Computed values

ordered In$_{0.25}$Ga$_{0.25}$Al$_{0.5}$P (space group Amm2) (ε$_{biax}$ = +1% in the (001) plane, all other strains zero) was studied in DFT (PBEsol), where its strain energy equals 2.212 meV/atom and its average in-plane stress (tensile positive) equals 1.743 GPa.

Cd$_{4}$Zn$_{2}$Se$_{3}$STe$_{2}$ (space group C2) was studied in HSE06 hybrid DFT, where its Γ-point frequency of the computational cell's topmost phonon branch equals 259.3 1/cm and its ΔH$_{mix}$ relative to Cd$_{2}$ZnS$_{2}$Te (I$\bar{4}$m2) and Cd$_{2}$ZnSe$_{2}$Te (I$\bar{4}$m2) equals 1.578 meV/atom.

ordered CsCl$_{0.2}$I$_{0.8}$ (space group Immm) (in the unit cell of Rb$_{5}$ClI$_{4}$) was studied in r2SCAN meta-GGA (remark: without LO-TO splitting), where its ω$_{max}$(Γ) equals 146 1/cm.

ordered Al$_{0.5}$In$_{1.5}$S$_{2}$Se (space group Cm) was studied in DFT (PBEsol), where its V/N equals 28.7 Å^3/atom.